Within PBEsol+D3(BJ), tetragonal LaLuB₄C₄ (space group P4/m, tetragonal) is found to have a density of states within about 0.4 eV of the Fermi level of 0.182 states/eV per atom.
Within r2SCAN+D3(BJ), lead on the tin site (Pb_Sn) in trigonal TiSnTaSe₆ (space group P3m1, trigonal) (1 of 4 replaced) is found to have a density of states within about 0.4 eV of the Fermi level of 0.341 states/eV per atom.
Within DFT-HSE06, a neutral vacant tin site (Va_Sn) (site 1 of 3) in monoclinic Sn₅HgSe₆ (space group C2/m, monoclinic) (36-atom host supercell) is found to have a density of states within about 0.4 eV of the Fermi level of 0.268 states/eV per atom.
orthorhombic Ta₁₄SiGe (space group Cmmm, orthorhombic) was studied in DFT-PBEsol, where its density of states within about 0.4 eV of the Fermi level equals 0.948 states/eV per atom and its energy of mixing from Ta7Ge and Ta7Si in the I4/mmm structure equals 0.226 meV/atom.